Calculated properties

optB88-vdW//rev-vdW-DF2 run on elementary step CH3C(CH)OH* + * → CH3C(C)OH* + H* on Rh(111) (remark: not checked against measurements) finished: reaction energy (each species adsorbed separately) = -0.47 eV
r2SCAN run on V_O in a-InGaZnO4, electron chemical potential at the CBM, ½O2 as the reservoir (remark: a learned potential made the glass; not checked against measurements) finished: standard deviation over samples of the formation energy at the most stable site (charge +2) = 0.17 eV, standard deviation over samples of the formation energy at the most stable site (charge 0) = 0.16 eV
r2SCAN+rVV10 run on α-cristobalite SiO2(101) with 4.9 single silanols per nm², reaction O-H* + Hf(MeCp)2Me(OMe) → O-Hf(MeCp)2(OMe)* + CH4 (first ligand exchange), 1.63 nm² cell finished: length of the new Hf-O bond in the product = 1.97 Å
ωB97X-D3(BJ) run on gaseous ScF2⁻, singlet, anion of: scandium difluoride finished: Hirshfeld charge on the Sc atom = -0.23 e, Hirshfeld charge on each F atom = -0.39 e